First-principles data

The (110) facet of NaCl-type cadmium sulphide (film thickness 13.4 Å) was studied in PBEsol, where its average nearest-neighbour interatomic distance equals 2.631 Å, its film thickness measured between the outermost atomic centers equals 11.51 Å and its minimum interatomic distance equals 2.575 Å. Within PBE, the (11-20) facet of ordered Sc0.5Ga0.5N (P3m1, #156) (film thickness 10.2 Å) is found to have an average nearest-neighbour interatomic distance of 1.965 Å, a film thickness measured between the outermost atomic centers of 8.685 Å and a minimum interatomic distance of 1.873 Å. The (11-20) facet of hexagonal iron(II) telluride (film thickness 8.0 Å) was studied in PBEsol, where its average nearest-neighbour interatomic distance equals 2.528 Å, its film thickness measured between the outermost atomic centers equals 6.367 Å and its minimum interatomic distance equals 2.491 Å. An ultrathin sheet of BiSbSeTe2 (R3m, #160) (layer number N = 1) was studied in PBE+D3(BJ), where its average nearest-neighbour interatomic distance equals 2.976 Å, its out-of-plane distance between the outermost atoms equals 7.379 Å and its unit cell dimension a equals 4.213 Å. The (11-20) facet of WC-type tungsten mononitride (film thickness 8.6 Å) was studied in PBE, where its average nearest-neighbour interatomic distance equals 2.141 Å, its film thickness measured between the outermost atomic centers equals 7.043 Å and its minimum interatomic distance equals 2.100 Å. An ultrathin sheet of diphosphorus trisulfide (P2S3) (P-1, #2) (N = 2 layers) was studied in PBE+D3(BJ), where its average nearest-neighbour interatomic distance equals 2.136 Å, its out-of-plane distance between the outermost atoms equals 7.139 Å and its average spacing between neighboring layers equals 4.776 Å. The (001) surface of HfGeO4 (I41/a) (10.6 Å film) was studied in PBE, where its average nearest-neighbour interatomic distance equals 1.848 Å, its film thickness measured between the outermost atomic centers equals 9.755 Å and its minimum interatomic distance equals 1.794 Å. Within r2SCAN, the (001) facet of Sr2CuO4 (I4/mmm, #139) (film thickness 18.3 Å) is found to have an average nearest-neighbour interatomic distance of 2.094 Å, a film thickness measured between the outermost atomic centers of 16.15 Å and a minimum interatomic distance of 1.918 Å. The (100) facet of rutile vanadium dioxide (P42/mnm, #136) (film thickness 9.2 Å) was studied in PBE, where its average nearest-neighbour interatomic distance equals 1.840 Å, its film thickness measured between the outermost atomic centers equals 8.838 Å and its minimum interatomic distance equals 1.753 Å. The (100) surface of TiTaS2 (Imm2) (9.8 Å film) was studied in PBE, where its average nearest-neighbour interatomic distance equals 2.470 Å, its film thickness measured between the outermost atomic centers equals 8.576 Å and its minimum interatomic distance equals 2.420 Å. Within PBE, the (10-10) facet of hexagonal zinc telluride (P63mc, #186) (film thickness 11.3 Å) is found to have an average nearest-neighbour interatomic distance of 2.624 Å, a film thickness measured between the outermost atomic centers of 9.271 Å and a minimum interatomic distance of 2.553 Å. The (010) facet of orthorhombic cadmium stannate (film thickness 10.0 Å) was studied in PBEsol, where its average nearest-neighbour interatomic distance equals 2.101 Å, its film thickness measured between the outermost atomic centers equals 8.633 Å and its minimum interatomic distance equals 2.040 Å. Within PBE, the (101) facet of RhPb2 (I4/mcm, #140) (film thickness 11.2 Å) is found to have an average nearest-neighbour interatomic distance of 2.824 Å, a film thickness measured between the outermost atomic centers of 9.563 Å and a minimum interatomic distance of 2.709 Å. Within PBE, the (100) facet of PdAu3 (C2/m, #12) (film thickness 9.4 Å) is found to have an average nearest-neighbour interatomic distance of 2.859 Å, a film thickness measured between the outermost atomic centers of 7.130 Å and a minimum interatomic distance of 2.829 Å. Within PBE, the (010) surface of lautite (CuAsS) (Pnma) (7.7 Å film) is found to have an average nearest-neighbour interatomic distance of 2.264 Å, a film thickness measured between the outermost atomic centers of 6.030 Å and a minimum interatomic distance of 2.237 Å. Within LDA, the (0001) facet of La3Sc (P63/mmc, #194) (film thickness 14.2 Å) is found to have an average nearest-neighbour interatomic distance of 3.365 Å, a film thickness measured between the outermost atomic centers of 11.28 Å and a minimum interatomic distance of 3.347 Å. An ultrathin sheet of In5GaSe6 was studied in PBEsol, where its average nearest-neighbour interatomic distance equals 2.578 Å, its out-of-plane distance between the outermost atoms equals 5.245 Å, its unit cell dimension a equals 6.848 Å, its mean In–neighbor distance (4 nearest neighbors) equals 2.664 Å and its mean Ga–neighbor distance (4 nearest neighbors) equals 2.509 Å. Within PBEsol, the (100) surface of ZrTiO4 (I-4m2) (7.8 Å film) is found to have an average nearest-neighbour interatomic distance of 1.903 Å, a film thickness measured between the outermost atomic centers of 6.622 Å and a minimum interatomic distance of 1.762 Å. The (11-20) facet of AgBiAsI (P3m1, #156) (film thickness 6.4 Å) was studied in PBE, where its average nearest-neighbour interatomic distance equals 2.749 Å, its film thickness measured between the outermost atomic centers equals 4.669 Å and its minimum interatomic distance equals 2.612 Å. The (10-10) facet of TaNb2C3 (P-3m1, #164) (film thickness 10.9 Å) was studied in PBEsol, where its average nearest-neighbour interatomic distance equals 2.116 Å, its film thickness measured between the outermost atomic centers equals 9.677 Å and its minimum interatomic distance equals 2.029 Å. Within r2SCAN, the (11-20) facet of wurtzite magnesium selenide (P63mc, #186) (film thickness 4.2 Å) is found to have an average nearest-neighbour interatomic distance of 2.495 Å, a film thickness measured between the outermost atomic centers of 2.405 Å and a minimum interatomic distance of 2.495 Å. The (111) facet of fcc cobalt (film thickness 16.0 Å) was studied in PBEsol, where its average nearest-neighbour interatomic distance equals 2.415 Å, its film thickness measured between the outermost atomic centers equals 13.93 Å and its minimum interatomic distance equals 2.398 Å. Within PBE, the (11-20) facet of MgCdZn2O4 (P3m1, #156) (film thickness 8.4 Å) is found to have an average nearest-neighbour interatomic distance of 1.973 Å, a film thickness measured between the outermost atomic centers of 7.342 Å and a minimum interatomic distance of 1.866 Å. Within PBEsol, the (010) facet of lanthanum tantalate (LaTaO4) (C2/c, #15) (film thickness 11.4 Å) is found to have an average nearest-neighbour interatomic distance of 1.954 Å, a film thickness measured between the outermost atomic centers of 10.48 Å and a minimum interatomic distance of 1.834 Å. The (001) facet of niobium digermanide (NbGe2) (I4/mmm, #139) (film thickness 12.7 Å) was studied in PBEsol, where its average nearest-neighbour interatomic distance equals 2.668 Å, its film thickness measured between the outermost atomic centers equals 10.84 Å and its minimum interatomic distance equals 2.617 Å. The (110) facet of L10 PdAu (film thickness 8.0 Å) was studied in PBEsol, where its average nearest-neighbour interatomic distance equals 2.779 Å, its film thickness measured between the outermost atomic centers equals 5.999 Å and its minimum interatomic distance equals 2.767 Å. Within PBEsol, the (100) facet of Al4N3F3 (C2, #5) (film thickness 4.1 Å) is found to have an average nearest-neighbour interatomic distance of 1.864 Å, a film thickness measured between the outermost atomic centers of 3.105 Å and a minimum interatomic distance of 1.819 Å. The (11-20) facet of PtAg3Cu4 (R3m, #160) (film thickness 5.4 Å) was studied in PBEsol, where its average nearest-neighbour interatomic distance equals 2.532 Å, its film thickness measured between the outermost atomic centers equals 4.397 Å and its minimum interatomic distance equals 2.394 Å. Within PBE, the (010) facet of W3Ge2Si4 (C2/m, #12) (film thickness 9.2 Å) is found to have an average nearest-neighbour interatomic distance of 2.553 Å, a film thickness measured between the outermost atomic centers of 7.482 Å and a minimum interatomic distance of 2.505 Å. Within PBE, the (010) facet of YAl3N4 (Cm, #8) (film thickness 4.9 Å) is found to have an average nearest-neighbour interatomic distance of 1.888 Å, a film thickness measured between the outermost atomic centers of 3.822 Å and a minimum interatomic distance of 1.812 Å. The (11-20) facet of InAl2P3 (P3m1, #156) (film thickness 7.9 Å) was studied in PBEsol, where its average nearest-neighbour interatomic distance equals 2.368 Å, its film thickness measured between the outermost atomic centers equals 6.766 Å and its minimum interatomic distance equals 2.319 Å. Within PBE, the (010) facet of Ta3CN2 (Amm2, #38) (film thickness 13.8 Å) is found to have an average nearest-neighbour interatomic distance of 2.069 Å, a film thickness measured between the outermost atomic centers of 12.88 Å and a minimum interatomic distance of 1.980 Å.